Simulation summary

hexagonal ZrTa2 [#194], (10-10) surface plane, 14.4 Å thick layer by GGA-PBEsol → γ_surf 2.22 J m⁻²
tetragonal RuRh2Pt [#119], (100) surface plane, 9.5 Å thick layer by vdW-DF-cx (remark: doubtful: it includes the strain energy of another functional's geometry) → γ_surf 3.04 J m⁻²